Computed values

At the r2SCAN meta-GGA level, NbCo2Zn (space group No. 225) shows a bare plasma frequency ω_pl of 3.69 eV, a r.m.s. Fermi speed of 4.80 ×10⁵ m/s and a resistivity–mean free path product (ρλ) of 17.9 ×10⁻¹⁶ Ω m².
According to r2SCAN meta-GGA, Ba2Cu (space group C2/m) has a bare plasma frequency ω_pl of 2.26 eV, a r.m.s. Fermi speed of 3.05 ×10⁵ m/s, a resistivity–mean free path product (ρλ) of 31.2 ×10⁻¹⁶ Ω m², a minimum unscreened plasma frequency of 2.07 eV, an ω_p,max of 2.51 eV and a resistivity–mean free path product along the best axis of 25.8 ×10⁻¹⁶ Ω m².